rev-vdW-DF2 run on CCHCH2CCCHCHC* → CCH2CHC* + CCHCHC* on Rh(211) (remark: not checked against measurements) finished: ΔEr (each adsorbed species calculated separately) = -0.07 eV